Compound, Symmetry, System, Functional, Result
SrHfB2C2, #164, -, WC, average DOS within approximately ±0.4 eV of the Fermi level 0.183 states/eV per atom
beta-WP2, -, -, hybrid DFT (HSE06), average DOS within approximately ±0.4 eV of the Fermi level 0.123 states/eV per atom
Sc2RuNi, #225, "neutral nickel vacancy, 32 atoms per supercell", SG4, average DOS within approximately ±0.4 eV of the Fermi level 0.482 states/eV per atom
Ti2Mo2S7Te, #156, "bismuth dopant on a titanium site (3-fold site), on 1 of 8 sublattice sites", DFT (LDA), average DOS within approximately ±0.4 eV of the Fermi level 0.372 states/eV per atom; largest local magnetic moment (spin contribution) 0.000 μB
NbW3Se4Te4, #156, "neutral tellurium vacancy (site 3 of 4), 36 atoms per supercell", rev-vdW-DF2, average DOS within approximately ±0.4 eV of the Fermi level 0.203 states/eV per atom
BaCd2, #74, "strontium dopant on a barium site, on 1 of 8 sublattice sites", hybrid DFT (HSE06), average DOS within approximately ±0.4 eV of the Fermi level 0.665 states/eV per atom
SrZn2, #191, "gallium dopant on a zinc site, on 1 of 24 sublattice sites", DFT (r2SCAN), average DOS within approximately ±0.4 eV of the Fermi level 0.657 states/eV per atom
La2Pt3NiSi4, #21, -, r2SCAN+SOC, average DOS within approximately ±0.4 eV of the Fermi level 0.509 states/eV per atom